| crystal | space group | method | result |
|---|---|---|---|
| Ru2LaGeN | Cmcm | r²SCAN | bare Drude plasma energy 3.41 eV; minimum principal-axis bare plasma energy ħω_p,min 2.70 eV; first (lowest) plasmon energy 9.24 eV; solar absorptivity of the opaque material 45 %; luminous transmittance T_lum for a 10 nm thin film 22 %; width of the photon-energy range with hyperbolic dispersion 0.00 eV |
| BiInCa2Sb | P21/m | r2SCAN+rVV10 | bare Drude plasma energy 4.07 eV; minimum principal-axis bare plasma energy ħω_p,min 0.52 eV; first (lowest) plasmon energy 12.27 eV; solar absorptivity of the opaque material 48 %; luminous transmittance T_lum for a 10 nm thin film 41 %; width of the photon-energy range with hyperbolic dispersion 0.78 eV |
| Sc6GeSb2Te3 | C2/m | r²SCAN | bare Drude plasma energy 3.32 eV; minimum principal-axis bare plasma energy ħω_p,min 3.05 eV; first (lowest) plasmon energy 16.15 eV; solar absorptivity of the opaque material 60 %; luminous transmittance T_lum for a 10 nm thin film 36 %; width of the photon-energy range with hyperbolic dispersion 0.00 eV |
| PtCo3Sc4 | R-3m | r²SCAN | bare Drude plasma energy 4.47 eV; first (lowest) plasmon energy 13.26 eV; solar absorptivity of the opaque material 49 %; luminous transmittance T_lum for a 10 nm thin film 26 %; width of the photon-energy range with hyperbolic dispersion 0.00 eV; mean imaginary part of the interband dielectric function from 800 to 2500 nm 12 |
| La2SeS | P4/mmm | r2SCAN+rVV10 | bare Drude plasma energy 5.63 eV; first (lowest) plasmon energy 11.66 eV; −ε′/ε″ (633 nm) 1.1; solar absorptivity of the opaque material 40 %; luminous transmittance T_lum for a 10 nm thin film 74 %; width of the photon-energy range with hyperbolic dispersion 0.00 eV |
| CuLaGeN | P4/nmm | r²SCAN | bare Drude plasma energy 4.37 eV; minimum principal-axis bare plasma energy ħω_p,min 2.20 eV; first (lowest) plasmon energy 13.33 eV; solar absorptivity of the opaque material 54 %; luminous transmittance T_lum for a 10 nm thin film 51 %; width of the photon-energy range with hyperbolic dispersion 0.43 eV |
| AuCa3 | Pnma | r²SCAN | bare Drude plasma energy 2.90 eV; minimum principal-axis bare plasma energy ħω_p,min 2.73 eV; first (lowest) plasmon energy 3.96 eV; transparency bandwidth above the plasmon resonance 0.00 eV; −ε′/ε″ (633 nm) 1.2; solar absorptivity of the opaque material 29 % |
| Ba2Au5Ge | Imm2 | r²SCAN | bare Drude plasma energy 2.82 eV; minimum principal-axis bare plasma energy ħω_p,min 1.83 eV; first (lowest) plasmon energy 8.88 eV; solar absorptivity of the opaque material 47 %; luminous transmittance T_lum for a 10 nm thin film 34 %; width of the photon-energy range with hyperbolic dispersion 0.00 eV |
| AgGeS2 | Pmn21 | r²SCAN | bare Drude plasma energy 3.31 eV; minimum principal-axis bare plasma energy ħω_p,min 0.39 eV; first (lowest) plasmon energy 17.19 eV; solar absorptivity of the opaque material 65 %; luminous transmittance T_lum for a 10 nm thin film 70 %; width of the photon-energy range with hyperbolic dispersion 0.69 eV |
| Ga9In2Sr3 | Immm | r²SCAN | bare Drude plasma energy 4.79 eV; minimum principal-axis bare plasma energy ħω_p,min 4.29 eV; first (lowest) plasmon energy 12.49 eV; −ε′/ε″ (633 nm) 0.13; solar absorptivity of the opaque material 33 %; luminous transmittance T_lum for a 10 nm thin film 17 % |
| LaNiZnN | P4/nmm | r²SCAN | bare Drude plasma energy 3.53 eV; minimum principal-axis bare plasma energy ħω_p,min 2.14 eV; first (lowest) plasmon energy 12.64 eV; −ε′/ε″ (633 nm) 0.07; solar absorptivity of the opaque material 51 %; luminous transmittance T_lum for a 10 nm thin film 31 % |
| Bi2Au2Ca | P21/m | r2SCAN+rVV10 | bare Drude plasma energy 2.95 eV; minimum principal-axis bare plasma energy ħω_p,min 1.85 eV; first (lowest) plasmon energy 11.60 eV; −ε′/ε″ (633 nm) 0.02; solar absorptivity of the opaque material 41 %; luminous transmittance T_lum for a 10 nm thin film 21 % |
| TiTe3 | Cmcm | r2SCAN+rVV10 | bare Drude plasma energy 3.57 eV; minimum principal-axis bare plasma energy ħω_p,min 0.73 eV; first (lowest) plasmon energy 17.27 eV; solar absorptivity of the opaque material 51 %; luminous transmittance T_lum for a 10 nm thin film 25 %; width of the photon-energy range with hyperbolic dispersion 0.09 eV |
| AuCuLa2 | P21/m | r²SCAN | bare Drude plasma energy 3.50 eV; minimum principal-axis bare plasma energy ħω_p,min 3.41 eV; first (lowest) plasmon energy 4.68 eV; transparency bandwidth above the plasmon resonance 0.00 eV; −ε′/ε″ (633 nm) 0.76; solar absorptivity of the opaque material 37 % |
| Al2Pt3Ti | P-3m1 | r²SCAN | bare Drude plasma energy 4.10 eV; minimum principal-axis bare plasma energy ħω_p,min 3.21 eV; first (lowest) plasmon energy 18.77 eV; −ε′/ε″ (633 nm) 0.26; solar absorptivity of the opaque material 40 %; luminous transmittance T_lum for a 10 nm thin film 31 % |
| Mn4AgS8 | F-43m | r²SCAN | bare Drude plasma energy 2.05 eV; first (lowest) plasmon energy 20.21 eV; solar absorptivity of the opaque material 61 %; luminous transmittance T_lum for a 10 nm thin film 42 %; mean imaginary part of the interband dielectric function from 800 to 2500 nm 11 |
| Sn2Ni9Sb | P4/mmm | r²SCAN | bare Drude plasma energy 2.55 eV; minimum principal-axis bare plasma energy ħω_p,min 2.32 eV; first (lowest) plasmon energy 16.63 eV; −ε′/ε″ (633 nm) 0.65; solar absorptivity of the opaque material 36 %; luminous transmittance T_lum for a 10 nm thin film 28 % |
| AgZr2N | Cmcm | r²SCAN | bare Drude plasma energy 3.10 eV; minimum principal-axis bare plasma energy ħω_p,min 2.49 eV; first (lowest) plasmon energy 14.14 eV; −ε′/ε″ (633 nm) 0.17; solar absorptivity of the opaque material 43 %; luminous transmittance T_lum for a 10 nm thin film 28 % |
| AlAu3Cu4 | Immm | r²SCAN | bare Drude plasma energy 6.54 eV; minimum principal-axis bare plasma energy ħω_p,min 5.60 eV; −ε′/ε″ (633 nm) 2.0; solar absorptivity of the opaque material 23 %; luminous transmittance T_lum for a 10 nm thin film 44 %; width of the photon-energy range with hyperbolic dispersion 0.00 eV |
| InCd2Pd3 | Cmmm | r²SCAN | bare Drude plasma energy 7.37 eV; minimum principal-axis bare plasma energy ħω_p,min 7.32 eV; first (lowest) plasmon energy 10.48 eV; −ε′/ε″ (633 nm) 1.6; solar absorptivity of the opaque material 26 %; luminous transmittance T_lum for a 10 nm thin film 54 % |
| Ba2PdAu7 | P-4m2 | r²SCAN | bare Drude plasma energy 3.21 eV; minimum principal-axis bare plasma energy ħω_p,min 2.90 eV; −ε′/ε″ (633 nm) 0.09; solar absorptivity of the opaque material 45 %; luminous transmittance T_lum for a 10 nm thin film 39 %; width of the photon-energy range with hyperbolic dispersion 0.00 eV |
| CaAuInGa | Cmc21 | r²SCAN | bare Drude plasma energy 4.70 eV; minimum principal-axis bare plasma energy ħω_p,min 4.34 eV; first (lowest) plasmon energy 11.88 eV; −ε′/ε″ (633 nm) 0.13; solar absorptivity of the opaque material 39 %; luminous transmittance T_lum for a 10 nm thin film 23 % |
| Ti2Fe3Zn | P63/mmc | r²SCAN | bare Drude plasma energy 3.55 eV; minimum principal-axis bare plasma energy ħω_p,min 3.16 eV; first (lowest) plasmon energy 15.03 eV; −ε′/ε″ (633 nm) 0.04; solar absorptivity of the opaque material 39 %; luminous transmittance T_lum for a 10 nm thin film 18 % |
| Pt2AuGa4 | C2/m | r²SCAN | bare Drude plasma energy 6.63 eV; minimum principal-axis bare plasma energy ħω_p,min 4.87 eV; first (lowest) plasmon energy 14.88 eV; −ε′/ε″ (633 nm) 0.88; solar absorptivity of the opaque material 32 %; luminous transmittance T_lum for a 10 nm thin film 42 % |
| Al4Nb2Zr | I4/mmm | r²SCAN | bare Drude plasma energy 2.09 eV; minimum principal-axis bare plasma energy ħω_p,min 2.01 eV; first (lowest) plasmon energy 17.58 eV; solar absorptivity of the opaque material 43 %; luminous transmittance T_lum for a 10 nm thin film 22 %; width of the photon-energy range with hyperbolic dispersion 0.00 eV |
| VNi5Zn4 | P4/mmm | r²SCAN | bare Drude plasma energy 4.96 eV; minimum principal-axis bare plasma energy ħω_p,min 4.80 eV; first (lowest) plasmon energy 13.69 eV; −ε′/ε″ (633 nm) 0.38; solar absorptivity of the opaque material 36 %; luminous transmittance T_lum for a 10 nm thin film 27 % |
| Ga3MgSr | I-4m2 | r²SCAN | bare Drude plasma energy 4.50 eV; minimum principal-axis bare plasma energy ħω_p,min 3.49 eV; first (lowest) plasmon energy 12.53 eV; solar absorptivity of the opaque material 42 %; luminous transmittance T_lum for a 10 nm thin film 17 %; width of the photon-energy range with hyperbolic dispersion 0.00 eV |
| Ti2Ni2In | P4/mbm | r²SCAN | bare Drude plasma energy 3.54 eV; minimum principal-axis bare plasma energy ħω_p,min 2.10 eV; first (lowest) plasmon energy 14.40 eV; −ε′/ε″ (633 nm) 0.09; solar absorptivity of the opaque material 41 %; luminous transmittance T_lum for a 10 nm thin film 18 % |
| La5B2O2N4 | C2/m | r²SCAN | bare Drude plasma energy 2.75 eV; minimum principal-axis bare plasma energy ħω_p,min 1.85 eV; first (lowest) plasmon energy 1.98 eV; transparency bandwidth above the plasmon resonance 0.00 eV; solar absorptivity of the opaque material 61 %; luminous transmittance T_lum for a 10 nm thin film 78 % |
| Cr2Co3Ir3 | P-6m2 | r²SCAN | bare Drude plasma energy 4.01 eV; −ε′/ε″ (633 nm) 0.02; solar absorptivity of the opaque material 34 %; luminous transmittance T_lum for a 10 nm thin film 9 %; width of the photon-energy range with hyperbolic dispersion 0.00 eV; mean imaginary part of the interband dielectric function from 800 to 2500 nm 47 |
| MoNb4Si3 | I4/mcm | r²SCAN | bare Drude plasma energy 3.10 eV; minimum principal-axis bare plasma energy ħω_p,min 2.72 eV; first (lowest) plasmon energy 20.67 eV; solar absorptivity of the opaque material 41 %; luminous transmittance T_lum for a 10 nm thin film 19 %; width of the photon-energy range with hyperbolic dispersion 0.00 eV |
| Ti6O | P-31m | r²SCAN | bare Drude plasma energy 2.62 eV; minimum principal-axis bare plasma energy ħω_p,min 2.25 eV; solar absorptivity of the opaque material 42 %; luminous transmittance T_lum for a 10 nm thin film 17 %; mean imaginary part of the interband dielectric function from 800 to 2500 nm 38 |